Computed values

At the ωB97X-D3(BJ) level, the protonolysis reaction SiH<sub>2</sub>ClOH(g) + H<sub>2</sub>O(g) → SiH<sub>2</sub>(OH)<sub>2</sub>(g) + HCl(g) shows a Si-Cl distance (reacting bond in the first reactant) of 2.05 Å, a Si-Cl Mayer bond order (reacting bond in the first reactant) of 1.14, a Hirshfeld charge on the Si in the first reactant of 0.41 e, a H-O distance (reacting bond in the second reactant) of 0.96 Å and a H-O Mayer bond order (reacting bond in the second reactant) of 1.00.

According to ωB97X-D3(BJ), the first-order saddle point on the gas-phase ligand-exchange pathway from CoCl<sub>2</sub> + SiH<sub>2</sub>I<sub>2</sub> to CoClI + SiH<sub>2</sub>ClI (quartet PES) has a Si-Cl distance (forming bond) of 2.29 Å and a Si-Cl Mayer bond order (forming bond) of 0.76.